Calculated properties

OH adsorbed on bare Cu(111), coverage 1.14 per nm², intact | r2SCAN+rVV10 | shortest bond from adsorbate O to surface Cu 2.00 Å | largest-magnitude change in O-H bond length on adsorption (signed) -0.011 Å